Calculated properties

| Formula | Space group | Functional | Result |
|---|---|---|---|
| BiInS₅Sr₂ | Cmc2₁ | r2SCAN+rVV10 | mean Bader basin volume (Sr) 18.9 Å³; mean Bader basin volume (Bi) 21.6 Å³; mean Bader basin volume (In) 17.6 Å³; mean Bader basin volume (S) 29.5 Å³ |
| Co₆NbTi₅ | Immm | DFT (r2SCAN) | mean Bader basin volume (Ti) 9.9 Å³; mean Bader basin volume (Nb) 14.8 Å³; mean Bader basin volume (Co) 16.4 Å³ |
| CGeSiY₄ | Cmcm | DFT (r2SCAN) | mean Bader basin volume (Y) 16.7 Å³; mean Bader basin volume (Ge) 40.8 Å³; mean Bader basin volume (Si) 41.0 Å³; mean Bader basin volume (C) 17.3 Å³ |
| Al₄Ca₃Zn₂ | C2/m | DFT (r2SCAN) | mean Bader basin volume (Ca) 14.4 Å³; mean Bader basin volume (Zn) 27.7 Å³; mean Bader basin volume (Al) 24.9 Å³ |
| C₄H₁₀O₃S | P2₁/c | r2SCAN+rVV10 | mean Bader basin volume (C) 8.1 Å³; mean Bader basin volume (H) 5.3 Å³; mean Bader basin volume (O) 16.3 Å³; mean Bader basin volume (S) 16.7 Å³ |
| AgF₆LiSi | P3̄1c | DFT (r2SCAN) | mean Bader basin volume (Li) 2.9 Å³; mean Bader basin volume (Ag) 20.5 Å³; mean Bader basin volume (Si) 2.3 Å³; mean Bader basin volume (F) 14.0 Å³ |
| AmO₆RaSbSr | P1̄ | DFT (r2SCAN) | mean Bader basin volume (Ra) 25.2 Å³; mean Bader basin volume (Sr) 17.9 Å³; mean Bader basin volume (Am) 16.9 Å³; mean Bader basin volume (Sb) 9.0 Å³; mean Bader basin volume (O) 14.3 Å³ |
| PdSbAs | P213 | DFT (r2SCAN) | mean Bader basin volume (Pd) 18.5 Å³; mean Bader basin volume (Sb) 22.8 Å³; mean Bader basin volume (As) 20.7 Å³ |
| Cl₈Ga₃Tl | C2/m | r2SCAN+rVV10 | mean Bader basin volume (Tl) 33.0 Å³; mean Bader basin volume (Ga) 15.7 Å³; mean Bader basin volume (Cl) 31.8 Å³ |
| MnMoN₂ | Pbcm | DFT (r2SCAN) | mean Bader basin volume (Mn) 9.0 Å³; mean Bader basin volume (Mo) 10.6 Å³; mean Bader basin volume (N) 10.3 Å³ |
| C₁₂H₉ClN₄O₃ | Cc | r2SCAN+rVV10 | mean Bader basin volume (C) 9.9 Å³; mean Bader basin volume (H) 5.3 Å³; mean Bader basin volume (O) 16.9 Å³; mean Bader basin volume (N) 11.8 Å³; mean Bader basin volume (Cl) 31.1 Å³ |
| EuNa₈Sn₆ | P2₁/m | DFT (r2SCAN) | mean Bader basin volume (Na) 12.7 Å³; mean Bader basin volume (Eu) 23.6 Å³; mean Bader basin volume (Sn) 57.2 Å³ |
| La₂Mg₃Sr | P4/mmm | DFT (r2SCAN) | mean Bader basin volume (Sr) 25.2 Å³; mean Bader basin volume (La) 33.5 Å³; mean Bader basin volume (Mg) 35.9 Å³ |
| Ag₃CrF₇ | Cm | r2SCAN+U | mean Bader basin volume (Ag) 17.5 Å³; mean Bader basin volume (Cr) 7.4 Å³; mean Bader basin volume (F) 12.7 Å³ |
| BaRh4Ge6 | I-42m | DFT (r2SCAN) | mean Bader basin volume (Ba) 22.3 Å³; mean Bader basin volume (Rh) 18.1 Å³; mean Bader basin volume (Ge) 17.9 Å³ |
| Pd14SnTe | P4/mmm | DFT (r2SCAN) | mean Bader basin volume (Pd) 15.5 Å³; mean Bader basin volume (Sn) 15.1 Å³; mean Bader basin volume (Te) 17.8 Å³ |
| Ba2MgAlTe5 | Cmc21 | r2SCAN+rVV10 | mean Bader basin volume (Ba) 28.0 Å³; mean Bader basin volume (Mg) 7.1 Å³; mean Bader basin volume (Al) 8.7 Å³; mean Bader basin volume (Te) 47.2 Å³ |
| Cs₃Se₈ThU₃ | R3̄m | r2SCAN+rVV10 | mean Bader basin volume (Cs) 38.7 Å³; mean Bader basin volume (Th) 22.4 Å³; mean Bader basin volume (U) 22.8 Å³; mean Bader basin volume (Se) 38.6 Å³ |
| Au₂Sr₂Zn₃ | C2/m | DFT (r2SCAN) | mean Bader basin volume (Sr) 20.4 Å³; mean Bader basin volume (Au) 29.0 Å³; mean Bader basin volume (Zn) 20.4 Å³ |
| C₄K₂N₄PdS₄ | P2₁/c | DFT (r2SCAN) | mean Bader basin volume (K) 21.1 Å³; mean Bader basin volume (Pd) 20.7 Å³; mean Bader basin volume (C) 11.3 Å³; mean Bader basin volume (N) 22.7 Å³; mean Bader basin volume (S) 26.2 Å³ |
| BiCs₃Se₆Tm₂ | C2/m | r2SCAN+rVV10 | mean Bader basin volume (Cs) 36.6 Å³; mean Bader basin volume (Tm) 15.5 Å³; mean Bader basin volume (Bi) 23.9 Å³; mean Bader basin volume (Se) 36.1 Å³ |
| NiHg | Pm-3m | DFT (r2SCAN) | mean Bader basin volume (Ni) 11.8 Å³; mean Bader basin volume (Hg) 18.3 Å³ |
| AlCa₆Ga | I4/mmm | DFT (r2SCAN) | mean Bader basin volume (Ca) 28.4 Å³; mean Bader basin volume (Ga) 48.2 Å³; mean Bader basin volume (Al) 51.3 Å³ |
| O₈P₂SnSr | P3̄ | DFT (r2SCAN) | mean Bader basin volume (Sr) 17.7 Å³; mean Bader basin volume (Sn) 9.4 Å³; mean Bader basin volume (P) 2.8 Å³; mean Bader basin volume (O) 15.1 Å³ |
| Br₆CdI₂Tl₆ | Fm3̄m | r2SCAN+rVV10 | mean Bader basin volume (Tl) 33.4 Å³; mean Bader basin volume (Cd) 17.6 Å³; mean Bader basin volume (I) 45.6 Å³; mean Bader basin volume (Br) 38.9 Å³ |
| Cu₆LaPd₆ | Immm | DFT (r2SCAN) | mean Bader basin volume (La) 18.9 Å³; mean Bader basin volume (Pd) 16.8 Å³; mean Bader basin volume (Cu) 11.7 Å³ |
| Cu2MgO4 | Cmcm | DFT (r2SCAN) | mean Bader basin volume (Cu) 7.5 Å³; mean Bader basin volume (Mg) 4.7 Å³; mean Bader basin volume (O) 11.1 Å³ |
| CaPt₂Sr₃ | C2/m | DFT (r2SCAN) | mean Bader basin volume (Sr) 29.2 Å³; mean Bader basin volume (Ca) 16.2 Å³; mean Bader basin volume (Pt) 51.9 Å³ |
| Cs2USeBr5 | I4mm | r2SCAN+U | mean Bader basin volume (Cs) 40.2 Å³; mean Bader basin volume (U) 19.1 Å³; mean Bader basin volume (Se) 42.1 Å³; mean Bader basin volume (Br) 40.4 Å³ |
| C₁₂H₁₄Br₂N₂O₄Zn | P1̄ | r2SCAN+rVV10 | mean Bader basin volume (N) 9.8 Å³; mean Bader basin volume (H) 5.9 Å³; mean Bader basin volume (Zn) 12.2 Å³; mean Bader basin volume (C) 9.8 Å³; mean Bader basin volume (O) 14.6 Å³; mean Bader basin volume (Br) 40.1 Å³ |
| Ta2Fe7 | Fmmm | DFT (r2SCAN) | mean Bader basin volume (Ta) 14.7 Å³; mean Bader basin volume (Fe) 12.4 Å³ |
| Ba₃In₂Pt | C2/c | DFT (r2SCAN) | mean Bader basin volume (Ba) 33.3 Å³; mean Bader basin volume (Pt) 39.8 Å³; mean Bader basin volume (In) 42.4 Å³ |